1. the reaction Mo(C6H6)* → Mo* + C6H6* on Mo(110): rev-vdW-DF2 TS Mo···C distance (bond cleavage) 3.29 Å, ν_imag of the transition state (magnitude, slab frozen) 59 cm⁻¹, transition-state net Bader charge of the adsorbate -1.02 e, zero-point energy contribution to the forward activation barrier 0.02 eV